DFT results

- S3 Sr1 [Aea2], (001)-plane biaxial strain: -1.2%: HSE06 hybrid DFT volume 25.2 Å³ per atom
- Al1 In6 P5 Sb2 [R3m], (0001)-plane biaxial strain: -2.4%: r2SCAN meta-GGA lattice constant a 4.152 Å, lattice constant c 74.63 Å, density 4.983 g/cm³, mean distance to the nearest neighbour 2.554 Å, shortest distance from Sb to its first shell of neighbours 2.651 Å, longest distance from Sb to its first shell of neighbours 2.814 Å